First-principles data

With r2SCAN + spin-orbit coupling, we obtain for Sc2O2Te (space group I4/mmm) (remark: The undoped crystal's own electrons and holes change the coefficient by 10 μV/K or more up to 10¹⁹ per cm³ at 600 K and up to 10²⁰ at 900 K, and the second set's often at heavier doping and lower temperature too. Those values hang on the gap, and on giving electrons and holes the same relaxation time. r2SCAN usually makes a gap too narrow. HSE06 gives these bands a gap of 0.55 eV) a Seebeck coefficient S of the undoped material at 300 K of 437 μV K⁻¹, a Seebeck coefficient S of the undoped material at 600 K of 267 μV K⁻¹ and a Seebeck coefficient S of the undoped material at 900 K of 210 μV K⁻¹.

With r²SCAN, we obtain for orthorhombic InAlN2 (space group Pna21) an average energy of the polar longitudinal-optic modes of 83 meV.

With r2SCAN+rVV10, we obtain for hexagonal GaAlTe2 (space group P-6m2) a centroid of the Ga-projected phonon DOS of 162 1/cm, a centroid of the Al-projected phonon DOS of 271 1/cm and a centroid of the Te-projected phonon DOS of 103 1/cm.

Calculations on orthorhombic NaHgPO4 (space group Cmcm) with r²SCAN yield a calculated Eg of 2.2 eV.

With r2SCAN+U, we obtain for rhombohedral Ba2MnB6O12 (space group R-3) a centroid of the Ba-projected phonon DOS of 99 1/cm, a centroid of the Mn-projected phonon DOS of 184 1/cm, a centroid of the B-projected phonon DOS of 908 1/cm and a centroid of the O-projected phonon DOS of 517 1/cm.

Calculations on tetragonal ZnGaAlS4 (space group I-4) (temperature: 300 K) with r²SCAN yield a frequency ω at which the normalized cumulative κL reaches 50% of 48 1/cm and a frequency ω at which the normalized cumulative κL reaches 90% of 83 1/cm.

With r²SCAN, we obtain for NbCoSn half-Heusler (temperature: 600 K) a third- to second-order force ratio F3/F2 in percent at classical thermal displacements of 17, a 4ph percentage of the scattering rate of heat-carrying modes of 6 and a percentage contribution of tunneling to thermal conductivity of 1.

With r²SCAN, we obtain for monoclinic YScGe2O7 (space group C2) (remark: signs depend on the cell's orientation) a r41 of 0.39 pm/V and a r12 of -0.17 pm/V.